cubic diamond (C), Al at an interstitial site, q = -1, defect density 1×10²⁰ cm⁻³, without phonon-carrier scattering by PBEsol (partly with r²SCAN force constants) + T-matrix and Boltzmann transport (remark: the same calculation in r2SCAN missed its lab check on dopants that give free carriers; from a small supercell, whose images affect the defect strongly) => kL (T = 300 K, boundary scattering length 20 nm) 53.4 W/(m·K), kL (T = 300 K, boundary scattering length 100 nm) 117 W/(m·K), kL (T = 300 K, boundary scattering length 1000 nm) 213 W/(m·K)
amorphous phase of In-Ga-Zn-O with 1:3:6 cation stoichiometry, O atom (neighbours Ga at 1.88 Å (which has 5 O), Zn at 2.00 Å (4 O), In at 2.11 Å (5 O); 2.81 Å from the defect) at interstitial H (charge -1; as H on metal; nearest metals Zn at 1.7 Å, In at 1.9 Å, Zn at 2.8 Å, Zn at 2.9 Å and Zn at 3.2 Å) by r²SCAN ΔSCF (remark: not checked against measurements; a learned potential made the glass; usually not the lowest form at this charge; without the cell's charged background, about 0.2 eV higher per unit of positive charge) => ΔBE(O 1s) relative to the O mean in the defect-free film -0.70 eV
bare Mo(110), MoO2Cl2 adsorbed on a full inhibitor layer of methanethiol (bound by MeSH → CH3S* + ½ H2; 7.8 per nm²), less one molecule per cell,, 1.54 nm² cell by rev-vdW-DF2//r²SCAN+rVV10 (remark: not checked against measurements; the inhibitors move aside, over an unknown barrier) => molecular adsorption energy (negative if bound) -2.13 eV
glassy In2O3, In atom (bonded to 6 O at 2.06 to 2.32 Å), quenched, defect-free, sample ID 3 by HSE06 on r²SCAN geometries (remark: such values missed their lab check, which had only other elements; a learned potential made the glass) => indium-115 quadrupolar coupling C_Q -291 MHz